Calculated properties

orthorhombic RuCo2Ni2Al5 (Amm2), (010) face, 8.0 Å film / GGA-PBEsol / magnetization M 0.00 Bohr magnetons per atom
ScAlN2 (Pmm2), neutral N vacancy (site 6 of 6), 48-atom cell / GGA-PBEsol (remark: doubtful) / total spin moment per cell 0.000 μB / largest single-site spin moment (m_max) 0.000 μB